With r²SCAN+rVV10, we obtain for tetragonal CrF4Sr (space group I4/mcm, #140) an interband spacing to the next-higher band at the electron band edge of 1.44 eV, a smallest energy separation to the next band among states near the valence band maximum of 0.00 eV, a minimum eigenvalue of the hole effective-mass tensor of 18.07 m₀, a highest hole effective mass in any crystal direction of 45.38 m₀ and an energy separation between the highest and second-highest valence bands at the VBM k-point of 0.12 eV. Calculations on a (1 1 1) slab of cubic GaNiSi (space group F-43m, #216) (sites: 2) with the study of adsorption in the RPA (on RPBE's orbitals and structures) yield an E(top) − E(best other site) for H in the RPA of -0.29 eV. Calculations on Mg4Ga2N (space group I41/amd) with DFT (r2SCAN) yield a formation energy of the most stable exchange antisite pair of 2.02 eV. With r²SCAN+rVV10, we obtain for monoclinic AuBi3Pd (space group Pm, #6) an atomic volume of 25 Å³ per atom. Calculations on Ba8La4Cu3O6N6 (space group Immm) with DFT (r2SCAN) yield a surface energy for the energetically favored orientation and termination of 0.25 J/m^2. Calculations on triclinic LuMoS24Sc22Se24 (space group P1, #1) with DFT (r2SCAN) yield a computed electronic band gap of 0.9 eV. Calculations on the (110) surface of CsZr4N5 (space group Cmmm) with r²SCAN+rVV10 yield an electron work function of 1.6 eV. Calculations on a (1 0 0) slab of tetragonal Cu6O8Ta (space group I422, #97) with DFT (r2SCAN) yield an E_surf of 0.5 J/m^2. With r²SCAN+rVV10, we obtain for CoRh2S4 (space group C2/m) an atomic volume of 15 Å³ per atom. With an optimally tuned hybrid with spin-orbit coupling, we obtain for rhombohedral As2CaIn2 (space group R-3m, #166) a computed electronic band gap of 0.2 eV. With DFT (r2SCAN), we obtain for a (1 1 -1) slab of monoclinic Ga2Nd2O7Sr (space group P2_1/c, #14) an E_surf of 1.0 J/m^2. Calculations on cubic La2O4Pb (space group Fd-3m, #227) with DFT (r2SCAN) yield an E_f of -2.8 eV/atom.